DFT results

monoclinic SnGeTe<sub>2</sub> in Cm, (0 1 0) facet, 8.6 Å thin film by HSE06 → ionization energy 4.71 eV
monoclinic copper germanate in C2/m, atomically thin sheet, 2L by HSE06+D3 (remark: not the ground state) → ionization energy 8.19 eV
Mo2S2SeTe in Pm, sheet, 2 layers by rVV10 (remark: doubtful) → ionization energy 4.61 eV
SnPtSe<sub>4</sub>, atomically thin sheet by r2SCAN → ionization energy 5.78 eV
AlAsSiS in P3m1, sheet, 2 layers by LDA (remark: doubtful) → ionization energy 5.91 eV
tetragonal La<sub>2</sub>Mn<sub>2</sub>O<sub>3</sub>Se<sub>2</sub> in I4/mmm, (1 0 0) facet, 4.0 Å thin film by r2SCAN (remark: not the ground state) → ionization energy 4.59 eV
orthorhombic NaLiTe in Pnma, (1 0 0) facet, 11.4 Å thin film by r2SCAN → ionization energy 5.60 eV
monoclinic Zn<sub>3</sub>SeTe<sub>2</sub> in Cc, (0 1 0) facet, 18.8 Å thin film by r2SCAN → ionization energy 5.50 eV
trigonal SrSbAsO<sub>6</sub> in P312, (11-20) facet, 10.2 Å thin film by HSEsol → ionization energy 8.37 eV
orthorhombic gallium tantalate in Pbcn, (0 1 0) facet, 17.4 Å thin film by HSE06 → ionization energy 8.05 eV
CaCO3 in P-1, (001) surface, 6.2 Å film by r²SCAN+rVV10 (remark: doubtful) → ionization energy 6.22 eV
Ga<sub>2</sub>TeS, neutral S monovacancy in a sheet, supercell size: 48 atoms by r2SCAN (remark: doubtful) → ionization energy 5.02 eV